First-principles data

compound, symmetry, method, result
Y4BeI5, "C2/m, no. 12", r2SCAN+rVV10, average QTAIM atomic volume of Y 18.3 Å3; average QTAIM atomic volume of Be 29.7 Å3; average QTAIM atomic volume of I 44.3 Å3
Y2Ni3Ga4Al, "P-4m2, no. 115", r²SCAN, average QTAIM atomic volume of Y 15.4 Å3; average QTAIM atomic volume of Ni 16.7 Å3; average QTAIM atomic volume of Ga 18.6 Å3; average QTAIM atomic volume of Al 10.0 Å3
BaYCuTeS2, "Cmcm, no. 63", r2SCAN+rVV10, average QTAIM atomic volume of Ba 27.7 Å3; average QTAIM atomic volume of Y 14.9 Å3; average QTAIM atomic volume of Cu 14.2 Å3; average QTAIM atomic volume of Te 39.6 Å3; average QTAIM atomic volume of S 32.4 Å3
NaInZrBr6, P-31c, r2SCAN+rVV10, average QTAIM atomic volume of Na 9.4 Å3; average QTAIM atomic volume of In 30.5 Å3; average QTAIM atomic volume of Zr 12.8 Å3; average QTAIM atomic volume of Br 40.3 Å3
Sr2Ir2In, "C2/c, no. 15", r²SCAN, average QTAIM atomic volume of Sr 19.4 Å3; average QTAIM atomic volume of Ir 30.3 Å3; average QTAIM atomic volume of In 25.1 Å3
RbCuSb2Cl8, "P-1, no. 2", r2SCAN+rVV10, average QTAIM atomic volume of Rb 27.4 Å3; average QTAIM atomic volume of Cu 18.6 Å3; average QTAIM atomic volume of Sb 21.7 Å3; average QTAIM atomic volume of Cl 31.4 Å3
C9H15GdO12, "Cc, no. 9", r2SCAN+rVV10, average QTAIM atomic volume of Gd 13.7 Å3; average QTAIM atomic volume of H 2.4 Å3; average QTAIM atomic volume of C 8.1 Å3; average QTAIM atomic volume of O 15.1 Å3
CsAg3SeS, "P3m1, no. 156", r2SCAN+rVV10, average QTAIM atomic volume of Cs 38.3 Å3; average QTAIM atomic volume of Ag 26.7 Å3; average QTAIM atomic volume of Se 33.2 Å3; average QTAIM atomic volume of S 29.3 Å3
AgZn2InTe4, "I-42m, no. 121", r2SCAN+rVV10, average QTAIM atomic volume of Ag 25.0 Å3; average QTAIM atomic volume of Zn 17.2 Å3; average QTAIM atomic volume of In 24.2 Å3; average QTAIM atomic volume of Te 40.4 Å3
Ag5InSn, "C2/c, no. 15", r²SCAN, average QTAIM atomic volume of Ag 18.6 Å3; average QTAIM atomic volume of In 19.3 Å3; average QTAIM atomic volume of Sn 22.2 Å3
SrLa2MgRu, P4/mmm, r²SCAN, average QTAIM atomic volume of Sr 29.2 Å3; average QTAIM atomic volume of La 33.5 Å3; average QTAIM atomic volume of Mg 19.7 Å3; average QTAIM atomic volume of Ru 48.4 Å3
HfPd8Sb2, Immm, r²SCAN, average QTAIM atomic volume of Hf 12.4 Å3; average QTAIM atomic volume of Pd 17.2 Å3; average QTAIM atomic volume of Sb 18.2 Å3
Li4RuO5, "C2/c, no. 15", r²SCAN, average QTAIM atomic volume of Li 2.9 Å3; average QTAIM atomic volume of Ru 10.9 Å3; average QTAIM atomic volume of O 15.6 Å3
InV2O6, "P-1, no. 2", r2SCAN+U, average QTAIM atomic volume of In 11.9 Å3; average QTAIM atomic volume of V 6.7 Å3; average QTAIM atomic volume of O 13.0 Å3
Sr3Al2N4, C2/c, r²SCAN, average QTAIM atomic volume of Sr 17.1 Å3; average QTAIM atomic volume of Al 4.0 Å3; average QTAIM atomic volume of N 19.4 Å3
KTi6S8, "P-3, no. 147", r²SCAN, average QTAIM atomic volume of K 21.7 Å3; average QTAIM atomic volume of Ti 9.5 Å3; average QTAIM atomic volume of S 23.5 Å3
GeI3Br, "Pmn2_1, no. 31", r2SCAN+rVV10, average QTAIM atomic volume of Ge 15.9 Å3; average QTAIM atomic volume of I 49.6 Å3; average QTAIM atomic volume of Br 41.1 Å3
Rb2VTeSe2, "C2/m, no. 12", r2SCAN+rVV10, average QTAIM atomic volume of Rb 29.8 Å3; average QTAIM atomic volume of V 11.9 Å3; average QTAIM atomic volume of Te 55.0 Å3; average QTAIM atomic volume of Se 42.1 Å3
Na4WO5, "P-1, no. 2", r²SCAN, average QTAIM atomic volume of Na 7.9 Å3; average QTAIM atomic volume of W 8.9 Å3; average QTAIM atomic volume of O 15.6 Å3
La2Pd5Ga, "I4mm, no. 107", r²SCAN, average QTAIM atomic volume of La 20.8 Å3; average QTAIM atomic volume of Pd 21.3 Å3; average QTAIM atomic volume of Ga 16.8 Å3
Fr2TlGaCl6, "Fm-3m, no. 225", r2SCAN+rVV10, average QTAIM atomic volume of Fr 43.3 Å3; average QTAIM atomic volume of Tl 28.2 Å3; average QTAIM atomic volume of Ga 9.1 Å3; average QTAIM atomic volume of Cl 31.1 Å3
Ti4GaSnC2, "P-6m2, no. 187", r²SCAN, average QTAIM atomic volume of Ti 9.8 Å3; average QTAIM atomic volume of Ga 22.5 Å3; average QTAIM atomic volume of Sn 25.4 Å3; average QTAIM atomic volume of C 13.5 Å3
HfTaCo4, "F-43m, no. 216", r²SCAN, average QTAIM atomic volume of Hf 12.9 Å3; average QTAIM atomic volume of Ta 15.3 Å3; average QTAIM atomic volume of Co 12.7 Å3
ScNi4Zn8, "I4/mmm, no. 139", r²SCAN, average QTAIM atomic volume of Sc 11.6 Å3; average QTAIM atomic volume of Ni 13.2 Å3; average QTAIM atomic volume of Zn 13.6 Å3